Simulation summary

sapphire (Al$_2$O$_3$), Hf substituting for Al (Hf$_{\mathrm{Al}}$), charge -1, atom: Al with 3 O at 1.81 Å, 2.7 Å from the defect
functional: r2SCAN ΔSCF
remark: such values missed their lab check, which had only other elements
change in aluminum 2p binding energy from its perfect-crystal value: -2.01 eV
initial-state contribution to the Al 2p core-level shift relative to the perfect crystal: -1.52 eV
final-state contribution to the Al 2p core-level shift relative to the perfect crystal: -0.49 eV